Simulation summary

initially bare 4H-SiC(11-20), after adsorbing 7.5 HCl per nm², 1.07 nm² cell | r²SCAN+rVV10 | number of back bonds broken in the simulation cell: 0
a-SiO$_{2}$ (4.1 OH/nm²), C atom (in a molecule with no bond to the surface; bonded to 3 H and Si; one of 3 alike) of intact adsorbed trimethyl(pyrrolidino)silane, coverage 0.69 per nm² | PBEsol ΔSCF on r²SCAN+rVV10 geometries (remark: not checked against measurements; one small patch, and a learned potential made the glass; the surface is metastable, as it has a lower form; at best metastable, as a reacted form is lower) | core-level C 1s binding-energy shift (relative to C bonded to 3 H and Si in gaseous SiMe3(NC4H8)): 0.43 eV